Computed values

Within ωB97X-D3(BJ), the product complex for the gas-phase ligand-exchange reaction RuCl4 + BH3 → RuHCl3 + BH2Cl (spin multiplicity 1) is found to have a distance between the B and Cl atoms that become bonded in the reaction of 1.75 angstrom and a Mayer bond order for the boron–chlorine bond established in the course of the reaction of 1.29.

gaseous BCl2(OMe)⁺ (doublet, cation of: dichloro(methoxy)borane) was studied in ωB97X-D3(BJ), where its distance from central B to ligand Cl equals 1.784 angstrom, its r(B-O) equals 1.280 angstrom, its Cl–B–Cl valence angle equals 94 °, its smallest ∠(Cl–B–O) equals 130 ° and its ∠(Cl–B–O)_max equals 136 °.

an intermediate in the gas-phase exchange of ligands between MoCl4 and BH3 to give MoHCl3 and BH2Cl (S = 1, with both the original and the newly formed bonds) was studied in ωB97X-D3(BJ), where its distance between the B and Cl atoms that become bonded in the reaction equals 1.87 angstrom and its Mayer bond order for the boron–chlorine bond established in the course of the reaction equals 0.93.

Within ωB97X-D3(BJ), gaseous BCl2(NHMe) (name: dichloro(methylamino)borane) is found to have a distance from central B to ligand Cl of 1.766 angstrom, a r(B-N) of 1.385 angstrom, a Cl–B–Cl valence angle of 119 °, a smallest ∠(Cl–B–N) of 119 ° and a ∠(Cl–B–N)_max of 122 °.